crystal & space group & functional & refractive index for 589 nm light polarised parallel to the a-axis & refractive index n along [010] at λ = 589 nm & refractive index at 589 nm for light polarized along c \\
\hline
Ag$_2$SbBS$_4$ & Pmn2$_1$ & r²SCAN shifted to the HSE06 gap & 4.12 & 2.86 & 3.23 \\